Simulation summary

crystal; space group; case; method; remark; result; experiment
KN2O2SF5; P21/m; P substituting for S, 1 in 4; LDA; -; "total spin moment per cell 1 μ_B; highest spin magnetic moment among all atomic sites 0.532 μ_B"; -
Ti3Nb3Ir2; Pmm2; neutral Ir vacancy (site 1 of 2), 32-atom cell; r2SCAN; -; mean density of states in a window of roughly ±0.4 eV centred on EF 0.881 states/eV per atom; -
orthorhombic Ca2Pd2Ag; Immm, #71; -; PBEsol; -; mean density of states in a window of roughly ±0.2 eV centred on EF 0.331 states/eV per atom; -
RhPtO2; R-3m; -; PBEsol; -; volume per atom 12 Å3/atom; -
monoclinic K2Na2ThO4; C2/m, #12; (001) slab, film thickness 14.2 Å; r2SCAN+D3(BJ)-ATM; -; ionization potential (IP) 2.8 eV; -
monoclinic SrLaGa2; P21/m, #11; -; MACE-MPA-0 (machine-learned potential); -; ΔEf -0.5 eV per atom; -
trigonal Mg4Pd2Ag3; P-3m1, #164; (10-10) slab, film thickness 11.7 Å; AM05; -; mean density of states in a window of roughly ±0.2 eV centred on EF 0.381 states/eV per atom; -
Mo4Cr; I4/m; (110) surface, 4.9 Å film; r2SCAN; -; surface energy per unit area 3.3 J m-2; -
rhombohedral Co2Al3; R-3m, #166; -; EAM (force field); "doubtful: it relaxed to a cell whose proportions differ from the given one's by over 8%; without LO-TO splitting"; highest optical phonon frequency at Γ 303 cm-1; -
tetragonal MoFePt14; P4/mmm, #123; neutral Vac_Pt defect (site 4 of 5), 32-atom simulation cell, with respect to the elemental phases; r2SCAN; -; energy of formation 1.2 eV; -
monoclinic Sc2FeC2; C2/m, #12; (010) slab, film thickness 9.2 Å; HSE06; -; magnetization M 0.6 μ_B/atom; -
o-hafnium(IV) oxide; Pca21, #29; (110) slab, film thickness 7.2 Å; LDA; -; theoretical E_gap 3.9 eV; bulk HfO2 (phase not stated): band gap 5.6 eV
InGa6P4Sb3; Cm; -; HSE06; -; theoretical E_gap 0.7 eV; -
Ba2IrAgN; P4/mmm; neutral Ba vacancy, 30-atom cell; r2SCAN; -; largest displacement magnitude among host-lattice atoms 0.486 Å; -
orthorhombic Ba2La2Co4O11; Pmmm, #47; -; PBEsol; -; "lattice constant a 3.794 Å; lattice constant b 7.529 Å; lattice parameter c 7.895 Å"; -
cubic V4Co3Os; Im-3m, #229; -; LDA; -; ΔEf -0.1 eV per atom; -